DFT results

| Crystal | Space group | System | Method | Remark | Apparent carrier density from the size of the mean Hall coefficient at 295 K [×10²² cm⁻³] | Hall mobility at 295 K per nm of mean free path [cm²/(V s)] |
|---|---|---|---|---|---|---|
| ε-Ti2N | P42/mnm | r2SCAN structure | HSE06 + Boltzmann transport with a constant mean free path | the same calculation in r2SCAN missed its lab check; so anisotropic that a polycrystal's value can lie far from the mean | 2.35 | 2.05 |
| Ga1 La1 Pd2 | Pnma, No. 62 | crystal structure from r²SCAN, lattice constants ordered c < b < a | r2SCAN + Boltzmann transport with a constant mean free path | this method missed its lab check; the bands' parts of the mean Hall coefficient nearly cancel, so unequal scattering could change even its sign | 4.01 | 0.642 |
| B3 C2 Nb4 | Cmcm, No. 63 | r²SCAN geometry, c < a < b setting | HSE06 + Boltzmann transport with a constant mean free path | the same calculation in r2SCAN missed its lab check; so anisotropic that a polycrystal's value can lie far from the mean | 1.18 | 2.46 |
| Ge1 Pt1 Y1 | Pnma, No. 62 | r2SCAN-relaxed structure, b < a < c | PBEsol + Boltzmann transport with a constant mean free path | the same calculation in r2SCAN missed its lab check; so anisotropic that a polycrystal's value can lie far from the mean | 3.17 | 1.14 |
| YPd2Si | Pnma | r2SCAN structure, axes c < b < a | r2SCAN + Boltzmann transport with a constant mean free path | this method missed its lab check; the bands' parts of the mean Hall coefficient nearly cancel, so unequal scattering could change even its sign; so anisotropic that a polycrystal's value can lie far from the mean | 2.28 | 0.935 |
| Al3 Au1 La1 | I4mm, No. 107 | cell and coordinates from the r²SCAN meta-GGA | HSE06 + Boltzmann transport with a constant mean free path | the same calculation in r2SCAN missed its lab check | 1.62 | 1.69 |
| Sr7Au3 | P63mc | r2SCAN structure | LAK + Boltzmann transport with a constant mean free path | the same calculation in r2SCAN missed its lab check | 2.73 | 0.573 |
| Hf2 Ni2 Sn1 | P4/mbm, No. 127 | cell and coordinates from the r²SCAN meta-GGA | HSE06 + Boltzmann transport with a constant mean free path | the same calculation in r2SCAN missed its lab check; so anisotropic that a polycrystal's value can lie far from the mean | 0.793 | 4.38 |
| YNi2P2 | I4/mmm | r2SCAN structure | LAK + Boltzmann transport with a constant mean free path | the same calculation in r2SCAN missed its lab check | 2.15 | 1.85 |
| Ca1 Cd1 Pd1 | Pnma, No. 62 | r2SCAN-relaxed structure, b < a < c | LAK + Boltzmann transport with a constant mean free path | the same calculation in r2SCAN missed its lab check | 3.72 | 1.09 |
| LuNi2B2C (lutetium nickel borocarbide) | I4/mmm, No. 139 | cell and coordinates from the r²SCAN meta-GGA | r2SCAN + SOC + Boltzmann transport with a constant mean free path | the same calculation in r2SCAN missed its lab check | 2.55 | 2.46 |
| Ge3 Ni1 Y1 | Cmmm, No. 65 | at the r2SCAN equilibrium geometry, lattice constants ordered a < c < b | r2SCAN + Boltzmann transport with a constant mean free path | this method missed its lab check; the bands' parts of the mean Hall coefficient nearly cancel, so unequal scattering could change even its sign; so anisotropic that a polycrystal's value can lie far from the mean | 12.3 | 0.239 |